At the r2SCAN level, YNb2O5N [P21/c] shows a bulk modulus of 165 GPa.
According to LAK, Sr2CaP2 [Pnma, #62] has a density of 3.12 g/cm³ and an energy above competing phases of 85 meV/atom.